Computed values

optPBE-vdW gives CoIrNi₂Cu₈ (I4/mmm) (remark: doubtful) a spin polarisation near the Fermi level of -22.77 %. optB88-vdW predicts that Ba₂PbSrO₄ (Cmmm) has a formation energy of -2.69 eV/atom.